When Fe2 Ga1 N1 Ni1 in P4/mmm is calculated with r2SCAN meta-GGA, the electric field gradient (EFG) V_zz at iron nuclei is -3.13 ×10²¹ V/m², the asymmetry parameter of the electric field gradient at Fe is 0.11, the electric field gradient (EFG) V_zz at nickel nuclei is 3.37 ×10²¹ V/m², the asymmetry parameter of the electric field gradient at Ni is 0.00, the Ni NQCC (absolute value) is 13.2 MHz and the Ni NQR frequency ν_NQR (highest line) is 6.61 MHz.
When LISe (LiInSe2) in R-3m is calculated with r2SCAN meta-GGA, the electric field gradient (EFG) V_zz at lithium nuclei is 0.01 ×10²¹ V/m², the asymmetry parameter of the electric field gradient at Li is 0.00, the Li NQCC (absolute value) is 0.010 MHz, the Li NQR frequency ν_NQR (highest line) is 0.005 MHz, the electric field gradient (EFG) V_zz at indium nuclei is 0.21 ×10²¹ V/m² and the asymmetry parameter of the electric field gradient at In is 0.00.
We ran r2SCAN meta-GGA on sodium tetracyanidoborate (NaBC4N4) in Fd-3m and found that its electric field gradient (EFG) V_zz at sodium nuclei is 0.00 ×10²¹ V/m², its electric field gradient (EFG) V_zz at boron nuclei is 0.00 ×10²¹ V/m², its electric field gradient (EFG) V_zz at carbon nuclei is -4.74 ×10²¹ V/m², its asymmetry parameter of the electric field gradient at C is 0.00, its electric field gradient (EFG) V_zz at nitrogen nuclei is -8.59 ×10²¹ V/m² and its asymmetry parameter of the electric field gradient at N is 0.00.
We ran r2SCAN meta-GGA on C3 Ga1 Hf4 in P6_3/mmc and found that its electric field gradient (EFG) V_zz at gallium nuclei is -16.4 ×10²¹ V/m², its asymmetry parameter of the electric field gradient at Ga is 0.00, its Ga NQCC (absolute value) is 67.8 MHz and its Ga NQR frequency ν_NQR (highest line) is 33.9 MHz.